Compound & Symmetry & Case & Method & Surface energy [J/m2] & measured \\
\hline
ZnSiAsP & Cc, no. 9 & (2 2 1) slab & r2SCAN & 0.9 & - \\
ScHf4N4 & I4/m & (110) surface & r2SCAN & 2.2 & - \\
HgAuTeF & P2$_{1}$/m, no. 11 & (1 1 0) slab & r2SCAN & 0.3 & - \\
Sc$_{2}$O & Fd$\bar{3}$m, no. 227 & (3 1 1) slab & r2SCAN & 1.4 & - \\
Fe$_{2}$Pt$_{3}$Al & P4/mmm, no. 123 & (1 0 3) slab & r2SCAN & 1.6 & - \\
CoGa & P2$_{1}$, no. 4 & (1 0 $\bar{1}$) slab & r2SCAN & 1.6 & - \\
Nb$_{2}$CuSi$_{2}$ & P4/mbm, no. 127 & (3 1 0) slab & r2SCAN & 1.8 & - \\
NaGeTe$_{2}$ & P$\bar{1}$, no. 2 & (0 1 1) slab & r2SCAN & 0.2 & - \\
Cs$_{3}$SbS$_{3}$ & P2$_{1}$3, no. 198 & (1 1 0) slab & r2SCAN+rVV10 & 0.3 & - \\
Ba$_{4}$In$_{2}$O & I4$_{1}$/amd, no. 141 & (1 0 1) slab & r2SCAN & 0.5 & - \\
Ba$_{2}$Ag$_{2}$Te$_{3}$ & C2/m, no. 12 & (1 0 $\bar{1}$) slab & r2SCAN+rVV10 & 0.4 & - \\
LaFe$_{2}$Al$_{10}$ & Cmcm, no. 63 & (1 0 0) slab & r2SCAN & 1.2 & - \\
V$_{2}$SiC & P6$_{3}$/mmc, no. 194 & (10$\bar{1}$0) slab & r2SCAN & 2.0 & - \\
Ca$_{6}$ZrO$_{8}$ & Fm$\bar{3}$m, no. 225 & (3 1 1) slab & r2SCAN & 1.4 & - \\
hcp Ag & P63/mmc & (10-10) surface & r2SCAN & 0.9 & Ag (Fm-3m): mean surface energy = 1.14 J/m² (crystal-vapour) \\
Hf$_{3}$Mn$_{2}$Ga$_{6}$ & Pmmn, no. 59 & (0 1 0) slab & r2SCAN & 1.6 & - \\